DFT results

HfV2MoO10 in Pmn21, In substituting for Hf, 1 in 4 by HSE06 → computed largest eigenvalue gap in the neighborhood of the Fermi level 1.939 eV, computed highest occupied to lowest unoccupied eigenvalue gap 1.620 eV, total spin magnetic moment of the cell 1 Bohr magnetons, highest spin moment of any atom 0.501 Bohr magnetons